1. Al2O3 on InGaZnO4 (both amorphous), Al atom (bonded to 5 O at 1.79 to 1.93 Å; 5.3 Å into the amorphous Al2O3 from the interface) in a stack: r²SCAN ΔSCF on HSE06 geometries (remark: atoms' shifts narrowly missed their lab check; one small model of the interface; the frozen core made Al's shifts 12% off in test molecules) core-level Al 2p binding-energy shift (relative to the mean line inside the amorphous Al2O3) 0.00 eV
2. wurtzite AlN (space group P63mc), vacancy of N, charge +3, atom: Al with 4 N at 1.83 to 2.20 Å and 3 Al at 2.64 Å, 2.6 Å from the defect: PBEsol ΔSCF on r²SCAN geometries (remark: such values missed their lab check, which had only other elements) core-level Al 2p binding-energy shift (relative to the perfect crystal) 1.69 eV